Computed values

compound & system & method & remark & quadrupole coupling C_Q of ¹⁷O [MHz] \\
\hline
amorphous In-Zn-O with In:Zn = 2:1 & O atom (bonded to 2 In and 1 Zn; 3.17 Å from the defect) at interstitial H (charge -1; as H on metal; nearest metals In at 1.8 Å, In at 1.9 Å, In at 3.0 Å, In at 3.4 Å and Zn at 3.7 Å) & HSE06 on r²SCAN geometries & such values missed their lab check; a learned potential made the glass; usually not the lowest form at this charge; includes a lasting rearrangement of the glass & 5.00 \\